Crystal & Symmetry & Functional & Remark & net magnetization [μB per atom] \\
\hline
Heusler Co2MnSb & Fm-3m & r²SCAN & - & 1.5 \\
tetragonal Ni$_{6}$Pt$_{5}$Ru & P4/mmm & r²SCAN & the magnetic order is undecided & 0.4 \\
PbTiI6 & C2/c & r2SCAN+rVV10 & - & 0.0 \\
triclinic BiIn$_{15}$MnSb$_{32}$Sn$_{8}$Zn$_{7}$ & P1 & r2SCAN+rVV10 & the magnetic order is undecided & 0.0 \\
monoclinic LiMnS$_{2}$ & C2/m & r²SCAN & the magnetic order is undecided & 0.0 \\
monoclinic AgBr$_{2}$ClGaH$_{2}$Si$_{3}$ & C2/m & r²SCAN & - & 0.0 \\
tetragonal C$_{8}$Sc$_{3}$V$_{7}$ & I4/m & PBEsol & - & 0.0 \\
tetragonal Ag$_{4}$In$_{2}$Mg$_{13}$PbTe$_{20}$ & I$\bar{4}$ & r2SCAN+rVV10 & - & 0.0 \\
monoclinic CaFeLaO$_{6}$Ta & Pc & r2SCAN+U & - & 0.0 \\
KTi10O2N9 & R-3m & r²SCAN & - & 0.0 \\
trigonal Cs$_{2}$S$_{3}$Sc$_{6}$Se$_{6}$ & P$\bar{3}$1m & r2SCAN+rVV10 & - & 0.0 \\
Ti2GaAl & Fm-3m & r²SCAN & - & 0.0 \\
Cs3Sc8Zr3Se16 & R3m & PBEsol & - & 0.0 \\
CdSiSb2 & I-42d & r²SCAN & - & 0.0 \\
cubic Ga$_{3}$In$_{2}$La$_{3}$O$_{12}$ & Ia$\bar{3}$d & r²SCAN & - & 0.0 \\
MgAlHf2N4 & P4/mmm & r²SCAN & - & 0.0 \\